Computed values

r2SCAN gives ordered Hf<sub>0.5</sub>Ti<sub>0.5</sub>N (3 1 -1) in C2/m a surface energy σ of 1.57 J/m2.
r2SCAN predicts that CGaW<sub>2</sub> (10-10) in P6<sub>3</sub>/mmc has a surface energy σ of 1.60 J/m2.
r2SCAN predicts that Ba<sub>2</sub>BiNbO<sub>6</sub> (0001) in R-3 has a surface energy σ of 0.64 J/m2.
PBEsol gives NbTaW (0 1 0) in Fmm2 a surface energy σ of 2.78 J/m2.
r2SCAN predicts that the (101) surface of Pb16PtZr12Ti3O48 in P1 has a surface energy σ of 0.85 J/m2.
r2SCAN+D4 predicts that the (20-1) surface of AsTe2 in C2/m has a surface energy σ of 0.17 J/m2.
r2SCAN gives NdP<sub>2</sub>Rh<sub>2</sub> (1 1 2) in P4/nmm a surface energy σ of 1.14 J/m2.
LDA predicts that Ti<sub>2</sub>Zr (11-20) in P6/mmm has a surface energy σ of 2.08 J/m2.
r2SCAN gives Ag<sub>7</sub>CuGa<sub>8</sub>S<sub>8</sub>Se<sub>8</sub> (1 0 1) in P1 a surface energy σ of 0.39 J/m2.
r2SCAN gives K<sub>4</sub>Na<sub>2</sub>O<sub>15</sub>Si<sub>6</sub> (2 0 1) in C2/c a surface energy σ of 0.80 J/m2.
r2SCAN gives the (331) surface of Pd2MnIn in Fm-3m a surface energy σ of 1.32 J/m2.
r2SCAN+rVV10 predicts that AsSeZr (0 0 1) in P4/nmm has a surface energy σ of 0.51 J/m2.